When a freestanding [2-1-10]-oriented nanowire, 1.07 nm in diameter, of TaSi2 (tantalum silicide) (P6_222, No. 180) (modeled as a periodic Ta10Si20 cell of 30 atoms) is calculated with PBEsol on rescaled r²SCAN geometries (remark: this method missed its lab check on elements' work functions; partly reconstructed from the ideal cut), the work function Φ is 4.46 eV. We ran r2SCAN on the Sc–vacancy complex (ScHf–VO) in m-HfO2 (O site with 4 Hf ligands, mean bond length 2.20 Å, net spin moment 0 μB when the charge is -1 and 1 μB when it is -2) (remark: the pair isn't bound at some charges; one charge would lose its carrier to a band; such barriers missed their lab check, and real ones can be far lower) and found that its height of the crossing point above the initial-state minimum in the configuration coordinate diagram, electron capture at q = -1 is 0.22 eV. When EtSH adsorbed on GaAs(100)-(2×2), ending in As-S pairs (coverage 0.78 per nm², intact) is calculated with rev-vdW-DF2//r²SCAN+rVV10 (remark: not checked against measurements), the adsorption energy, negative when adsorption is favourable is -0.58 eV. When the Ar interstitial (Ar_i) in TiAlN2 (titanium aluminum nitride) (I4_1/amd, No. 141) (most stable site, Ar takes a site of N and pushes that atom out, Ar next to 3 Al and 5 N and 3 Ti, host N displaced off the lattice sites, Ar taken from Ar gas) is calculated with PBEsol on rescaled r²SCAN geometries (remark: not checked against measurements; the small cell strains the interstitial, raising its energy), the solution energy E_sol excluding zero-point energy is 13.25 eV and the solution energy E_sol with r²SCAN ZPE is 13.31 eV. When an ordered monolayer of the thiol C6H6S (R-SH → RS* + ½ H2, R = phenyl) on bare Ir(111) (5.24 molecules per nm², 2 per cell) is calculated with BEEF-vdW on rev-vdW-DF2 geometries (remark: not checked against measurements), the work function of the bare surface is 5.72 eV. When the decomposition of *CH3NCCH to *CH3N and *CHC over ScSi(010) terminated by both Sc and Si (lattice constants c < a < b) is calculated with r²SCAN+rVV10//rev-vdW-DF2 (remark: the same calculation in rev-vdW-DF2 missed its lab check), the forward activation barrier from the adsorbed reactant is 1.47 eV. We ran PBEsol on rescaled r²SCAN geometries on a freestanding [110]-oriented nanowire, 0.44 nm in diameter, of Mo-Al compound Mo3Al (Pm-3n, No. 223) (periodic Al2Mo5 cell of 7 atoms, current parallel to the wire, at 300 K) (remark: not checked against measurements; functionals differ widely on its moments; very sensitive to the Fermi level) and found that its ballistic conductance G_b is 0.520 G₀, its ballistic electrical conductance divided by cross-section area is 0.269 ×10¹⁵ S/m², its ballistic conductance per unit area normalised by its bulk value is 0.554, its σ/σ_bulk (same constant τ) is 0.215 and its relative contribution of the higher-conductance spin channel to the ballistic conductance is 83 %. When TaAl3 (I4/mmm) (D022 structure, in tension along [100], other stresses relaxed) is calculated with RPBE (remark: not checked against measurements; in r2SCAN an instability sets in before the peak), the critical engineering strain ε_c at peak tensile stress is 13.8 %.